Computed values

formula; symmetry; system; theory; result
Hf₂CN; #123; -; optB88-vdW; "density of states within about 0.2 eV of the Fermi energy 0.224 states/eV per atom; average electron speed at the Fermi level 8.862 10⁵ m/s"
Zr₂CN; #166; -; MACE-MPA-0 (machine-learned potential); formation energy from the elements -1.3 eV per atom
CoCuSn2; P-3m1; -1% biaxial strain in the (11-20) plane; r²SCAN; strain along the (112̄0) plane normal 1.103 %
ordered ReS₀.₇₅Se₀.₅Te₀.₇₅; #156; -; PBE+D3(BJ); "density of states within about 0.4 eV of the Fermi energy 0.753 states/eV per atom; spin polarisation near the Fermi level 9.79 %; largest atomic spin magnetic moment 0.410 μ_B"
CoPtGeSi; #6; using the CoNiGeSi cell parameters; GGA-PBEsol; density of states within about 0.2 eV of the Fermi energy 0.249 states/eV per atom
B3PAs2; Imm2; +1.6% biaxial strain in the (100) plane; rev-vdW-DF2; average volume per atom 14 Å3/atom
CaCd₂As₂; #164; -; PET-OMAD-S (machine-learned potential); lowest zone-center optical phonon frequency (negative if imaginary) 64.95 cm^-1
Ba₂ZrSi₂O₈; #100; -; PET-MAD-S 1.6 (machine-learned potential); average volume per atom 15 Å3/atom
CuPt-ordered GaP₀.₅As₀.₅; -; +1.5% (112̄0) biaxial strain; PET-OMat-S (machine-learned potential); average volume per atom 23 Å3/atom
ordered Pt₂Ge₁.₅Si₁.₅; #6; shear strain of +6.75% between the [100] and [001] directions; GGA-PBEsol; "density of states within about 0.4 eV of the Fermi energy 0.262 states/eV per atom; strain energy per atom 23.05 meV per atom; τ 6.441 GPa"
Ga5P3AsSb; Cm; -; r²SCAN; average volume per atom 22 Å3/atom
Hf₂SiN₄; #227; -; GGA-PBEsol; bulk elastic modulus 251 GPa